First-principles data

Q: What does r²SCAN+rVV10//rev-vdW-DF2 give for Al(C2H5)F2 on the Al-terminated (100) surface of RuAl (remark: the same calculation in rev-vdW-DF2 missed its lab check on binding energies)?
A: The adsorption free energy in the harmonic approximation at 200 °C and 10 Pa is -1.39 eV, the adsorption free energy in the harmonic approximation at 300 °C and 10 Pa is -1.10 eV and the adsorption free energy in the harmonic approximation at 400 °C and 10 Pa is -0.82 eV.

Q: What does optB88-vdW//rev-vdW-DF2 give for Si3H8 adsorbed on Si-terminated HfSi(210) (axes b < c < a) (remark: the same calculation in rev-vdW-DF2 missed its lab check on binding energies; an adsorbate has partly split)?
A: The adsorption free energy in the harmonic approximation at 200 °C and 10 Pa is -0.78 eV, the adsorption free energy in the harmonic approximation at 300 °C and 10 Pa is -0.47 eV and the adsorption free energy in the harmonic approximation at 400 °C and 10 Pa is -0.16 eV.

Task: estimate the r²SCAN+rVV10//rev-vdW-DF2 result for cyclo[CH(SiI3)CHCHCHCH]* on Si-terminated PtSi(011) (lattice axes b < a < c) (remark: the same calculation in rev-vdW-DF2 missed its lab check on binding energies).
Answer: adsorption free energy in the harmonic approximation at 200 °C and 10 Pa -1.12 eV, adsorption free energy in the harmonic approximation at 300 °C and 10 Pa -0.79 eV and adsorption free energy in the harmonic approximation at 400 °C and 10 Pa -0.46 eV

Task: estimate the rev-vdW-DF2 result for Al(CH3)3 adsorbed on the Al/Sc-terminated Al3Sc(111) surface (remark: this method missed its lab check on binding energies).
Answer: adsorption free energy in the harmonic approximation at 200 °C and 10 Pa 0.26 eV, adsorption free energy in the harmonic approximation at 300 °C and 10 Pa 0.53 eV and adsorption free energy in the harmonic approximation at 400 °C and 10 Pa 0.80 eV

Task: estimate the optB88-vdW//rev-vdW-DF2 result for SiHCl3 on the Si-terminated (111) surface of CoSi2 (remark: the same calculation in rev-vdW-DF2 missed its lab check on binding energies).
Answer: adsorption free energy in the harmonic approximation at 200 °C and 10 Pa 0.69 eV, adsorption free energy in the harmonic approximation at 300 °C and 10 Pa 0.92 eV and adsorption free energy in the harmonic approximation at 400 °C and 10 Pa 1.15 eV

Q: What does optB88-vdW//rev-vdW-DF2 give for RuO2 adsorbed on Ru(10-15) (remark: the same calculation in rev-vdW-DF2 missed its lab check on binding energies)?
A: The adsorption free energy in the harmonic approximation at 200 °C and 10 Pa is -5.04 eV, the adsorption free energy in the harmonic approximation at 300 °C and 10 Pa is -4.77 eV and the adsorption free energy in the harmonic approximation at 400 °C and 10 Pa is -4.49 eV.

Q: What does r²SCAN+rVV10//rev-vdW-DF2 give for SiF3CH3 on CsCl-type RuSi(110) terminated by both Ru and Si (remark: the same calculation in rev-vdW-DF2 missed its lab check on binding energies)?
A: The adsorption free energy in the harmonic approximation at 200 °C and 10 Pa is 0.78 eV, the adsorption free energy in the harmonic approximation at 300 °C and 10 Pa is 1.00 eV and the adsorption free energy in the harmonic approximation at 400 °C and 10 Pa is 1.22 eV.

Q: What does r²SCAN+rVV10//rev-vdW-DF2 give for CH3CHCH2 adsorbed on Al/Co-terminated CoAl(110) (remark: the same calculation in rev-vdW-DF2 missed its lab check on binding energies; the slab's lower magnetic state isn't used)?
A: The adsorption free energy in the harmonic approximation at 200 °C and 10 Pa is -0.35 eV, the adsorption free energy in the harmonic approximation at 300 °C and 10 Pa is -0.08 eV and the adsorption free energy in the harmonic approximation at 400 °C and 10 Pa is 0.19 eV.

Task: estimate the rev-vdW-DF2 result for CO adsorbed on the TiSi2 (131) facet terminated by silicon and titanium (C54 structure, a axis shortest, c axis longest) (remark: this method missed its lab check on binding energies).
Answer: adsorption free energy in the harmonic approximation at 200 °C and 10 Pa -0.64 eV, adsorption free energy in the harmonic approximation at 300 °C and 10 Pa -0.39 eV and adsorption free energy in the harmonic approximation at 400 °C and 10 Pa -0.15 eV

Q: What does optB88-vdW//rev-vdW-DF2 give for SiH3I adsorbed on Si-terminated NbSi2(10-12) (remark: the same calculation in rev-vdW-DF2 missed its lab check on binding energies; some starts fell apart, so it may be short-lived)?
A: The adsorption free energy in the harmonic approximation at 200 °C and 10 Pa is 0.63 eV, the adsorption free energy in the harmonic approximation at 300 °C and 10 Pa is 0.86 eV and the adsorption free energy in the harmonic approximation at 400 °C and 10 Pa is 1.09 eV.

Q: What does rev-vdW-DF2 give for HCN/ε-TaN(10-11) (N-terminated surface) (remark: this method missed its lab check on binding energies)?
A: The adsorption free energy in the harmonic approximation at 200 °C and 10 Pa is -2.02 eV, the adsorption free energy in the harmonic approximation at 300 °C and 10 Pa is -1.76 eV and the adsorption free energy in the harmonic approximation at 400 °C and 10 Pa is -1.50 eV.

Task: estimate the RPBE//rev-vdW-DF2 result for Ir(CH2CHCH2)3 on Ir(211) (remark: the same calculation in rev-vdW-DF2 missed its lab check on binding energies).
Answer: adsorption free energy in the harmonic approximation at 200 °C and 10 Pa -1.43 eV, adsorption free energy in the harmonic approximation at 300 °C and 10 Pa -1.12 eV and adsorption free energy in the harmonic approximation at 400 °C and 10 Pa -0.81 eV

Task: estimate the r²SCAN+rVV10//rev-vdW-DF2 result for HN(CH3)2 on the Si-terminated (110) surface of Mo5Si3 (remark: the same calculation in rev-vdW-DF2 missed its lab check on binding energies).
Answer: adsorption free energy in the harmonic approximation at 200 °C and 10 Pa 0.15 eV, adsorption free energy in the harmonic approximation at 300 °C and 10 Pa 0.41 eV and adsorption free energy in the harmonic approximation at 400 °C and 10 Pa 0.67 eV

Task: estimate the r²SCAN+rVV10//rev-vdW-DF2 result for CH3C(CH2)CH3 adsorbed on the Si-terminated (10-11) surface of hexagonal MoSi2 (remark: the same calculation in rev-vdW-DF2 missed its lab check on binding energies).
Answer: adsorption free energy in the harmonic approximation at 200 °C and 10 Pa -0.15 eV, adsorption free energy in the harmonic approximation at 300 °C and 10 Pa 0.13 eV and adsorption free energy in the harmonic approximation at 400 °C and 10 Pa 0.40 eV

Q: What does optB88-vdW//rev-vdW-DF2 give for SiBr2 adsorbed on Mo(110) (remark: the same calculation in rev-vdW-DF2 missed its lab check on binding energies; some starts fell apart, so it may be short-lived)?
A: The adsorption free energy in the harmonic approximation at 200 °C and 10 Pa is -1.92 eV, the adsorption free energy in the harmonic approximation at 300 °C and 10 Pa is -1.66 eV and the adsorption free energy in the harmonic approximation at 400 °C and 10 Pa is -1.41 eV.

Task: estimate the optB88-vdW//rev-vdW-DF2 result for CH3I on the Si-terminated (111) surface of NiSi2 (remark: the same calculation in rev-vdW-DF2 missed its lab check on binding energies).
Answer: adsorption free energy in the harmonic approximation at 200 °C and 10 Pa 0.66 eV, adsorption free energy in the harmonic approximation at 300 °C and 10 Pa 0.87 eV and adsorption free energy in the harmonic approximation at 400 °C and 10 Pa 1.08 eV

Task: estimate the optB88-vdW//rev-vdW-DF2 result for C6H6 adsorbed on Ni(111) (remark: the same calculation in rev-vdW-DF2 missed its lab check on binding energies).
Answer: adsorption free energy in the harmonic approximation at 200 °C and 10 Pa -0.41 eV, adsorption free energy in the harmonic approximation at 300 °C and 10 Pa -0.15 eV and adsorption free energy in the harmonic approximation at 400 °C and 10 Pa 0.11 eV

Q: What does rev-vdW-DF2 give for TiF4 adsorbed on the Si/Ti-terminated Ti5Si3(0001) surface (remark: this method missed its lab check on binding energies; the program warned about an electronic state)?
A: The adsorption free energy in the harmonic approximation at 200 °C and 10 Pa is -1.13 eV, the adsorption free energy in the harmonic approximation at 300 °C and 10 Pa is -0.87 eV and the adsorption free energy in the harmonic approximation at 400 °C and 10 Pa is -0.61 eV.

Q: What does r²SCAN+rVV10//rev-vdW-DF2 give for the chlorine adatom on the TiSi (210) facet terminated by Si (axis convention b < c < a) (remark: the same calculation in rev-vdW-DF2 missed its lab check on binding energies)?
A: The adsorption free energy in the harmonic approximation at 200 °C and 10 Pa is -2.79 eV, the adsorption free energy in the harmonic approximation at 300 °C and 10 Pa is -2.59 eV and the adsorption free energy in the harmonic approximation at 400 °C and 10 Pa is -2.39 eV.

Q: What does rev-vdW-DF2 give for cyclo[CH2CH2CH2CH2CH2CH2CHCH] adsorbed on Al/Ir-terminated IrAl(110) (remark: this method missed its lab check on binding energies)?
A: The adsorption free energy in the harmonic approximation at 200 °C and 10 Pa is -0.19 eV, the adsorption free energy in the harmonic approximation at 300 °C and 10 Pa is 0.09 eV and the adsorption free energy in the harmonic approximation at 400 °C and 10 Pa is 0.37 eV.

Q: What does r²SCAN+rVV10//rev-vdW-DF2 give for adsorbed Ti(CH3)Cl3 on the Al-terminated γ-TiAl(110) surface (remark: the same calculation in rev-vdW-DF2 missed its lab check on binding energies; the slab's lower magnetic state isn't used)?
A: The adsorption free energy in the harmonic approximation at 200 °C and 10 Pa is -1.03 eV, the adsorption free energy in the harmonic approximation at 300 °C and 10 Pa is -0.74 eV and the adsorption free energy in the harmonic approximation at 400 °C and 10 Pa is -0.45 eV.

Task: estimate the rev-vdW-DF2 result for CO on Pt(111) (remark: this method missed its lab check on binding energies).
Answer: adsorption free energy in the harmonic approximation at 200 °C and 10 Pa -0.74 eV, adsorption free energy in the harmonic approximation at 300 °C and 10 Pa -0.50 eV and adsorption free energy in the harmonic approximation at 400 °C and 10 Pa -0.26 eV

Q: What does RPBE//rev-vdW-DF2 give for AlF adsorbed on the Al/Rh-terminated RhAl(110) surface (remark: the same calculation in rev-vdW-DF2 missed its lab check on binding energies)?
A: The adsorption free energy in the harmonic approximation at 200 °C and 10 Pa is -1.43 eV, the adsorption free energy in the harmonic approximation at 300 °C and 10 Pa is -1.19 eV and the adsorption free energy in the harmonic approximation at 400 °C and 10 Pa is -0.96 eV.

Q: What does optB88-vdW//rev-vdW-DF2 give for CH3N(CH3)CH2CHCH2 adsorbed on the Ni/Si-terminated NiSi(111) surface (remark: the same calculation in rev-vdW-DF2 missed its lab check on binding energies)?
A: The adsorption free energy in the harmonic approximation at 200 °C and 10 Pa is -0.78 eV, the adsorption free energy in the harmonic approximation at 300 °C and 10 Pa is -0.46 eV and the adsorption free energy in the harmonic approximation at 400 °C and 10 Pa is -0.13 eV.

Task: estimate the rev-vdW-DF2 result for CH3F on Rh(211) (remark: this method missed its lab check on binding energies).
Answer: adsorption free energy in the harmonic approximation at 200 °C and 10 Pa 0.66 eV, adsorption free energy in the harmonic approximation at 300 °C and 10 Pa 0.86 eV and adsorption free energy in the harmonic approximation at 400 °C and 10 Pa 1.05 eV

Q: What does optB88-vdW//rev-vdW-DF2 give for CH3CCH on the Si-terminated (110) surface of Mo3Si (remark: the same calculation in rev-vdW-DF2 missed its lab check on binding energies)?
A: The adsorption free energy in the harmonic approximation at 200 °C and 10 Pa is -0.82 eV, the adsorption free energy in the harmonic approximation at 300 °C and 10 Pa is -0.55 eV and the adsorption free energy in the harmonic approximation at 400 °C and 10 Pa is -0.28 eV.

Q: What does optB88-vdW//rev-vdW-DF2 give for SiI(CH3)3 on Cu(111) (remark: the same calculation in rev-vdW-DF2 missed its lab check on binding energies)?
A: The adsorption free energy in the harmonic approximation at 200 °C and 10 Pa is 0.44 eV, the adsorption free energy in the harmonic approximation at 300 °C and 10 Pa is 0.68 eV and the adsorption free energy in the harmonic approximation at 400 °C and 10 Pa is 0.92 eV.

Q: What does rev-vdW-DF2 give for AlBr2Cl adsorbed on Al-terminated Al3Ta(110) (remark: this method missed its lab check on binding energies)?
A: The adsorption free energy in the harmonic approximation at 200 °C and 10 Pa is -1.07 eV, the adsorption free energy in the harmonic approximation at 300 °C and 10 Pa is -0.80 eV and the adsorption free energy in the harmonic approximation at 400 °C and 10 Pa is -0.54 eV.

Task: estimate the r²SCAN+rVV10//rev-vdW-DF2 result for SiCl3F on the Si-terminated (10-12) surface of TaSi2 (remark: the same calculation in rev-vdW-DF2 missed its lab check on binding energies).
Answer: adsorption free energy in the harmonic approximation at 200 °C and 10 Pa 0.81 eV, adsorption free energy in the harmonic approximation at 300 °C and 10 Pa 1.04 eV and adsorption free energy in the harmonic approximation at 400 °C and 10 Pa 1.28 eV

Task: estimate the optB88-vdW//rev-vdW-DF2 result for CH3CHCHN(CH3)CH3* on Al-terminated θ-CuAl2(001) (remark: the same calculation in rev-vdW-DF2 missed its lab check on binding energies).
Answer: adsorption free energy in the harmonic approximation at 200 °C and 10 Pa -0.17 eV, adsorption free energy in the harmonic approximation at 300 °C and 10 Pa 0.14 eV and adsorption free energy in the harmonic approximation at 400 °C and 10 Pa 0.45 eV

Task: estimate the RPBE//rev-vdW-DF2 result for WO2Cl2(ads) on Si-terminated WSi2(112), tetragonal phase (remark: the same calculation in rev-vdW-DF2 missed its lab check on binding energies).
Answer: adsorption free energy in the harmonic approximation at 200 °C and 10 Pa -0.02 eV, adsorption free energy in the harmonic approximation at 300 °C and 10 Pa 0.27 eV and adsorption free energy in the harmonic approximation at 400 °C and 10 Pa 0.55 eV

Task: estimate the r²SCAN+rVV10//rev-vdW-DF2 result for SiH2I2 adsorbed on Si-terminated MnP-type RhSi(011) (axes b < a < c) (remark: the same calculation in rev-vdW-DF2 missed its lab check on binding energies; some starts fell apart, so it may be short-lived).
Answer: adsorption free energy in the harmonic approximation at 200 °C and 10 Pa 0.44 eV, adsorption free energy in the harmonic approximation at 300 °C and 10 Pa 0.70 eV and adsorption free energy in the harmonic approximation at 400 °C and 10 Pa 0.96 eV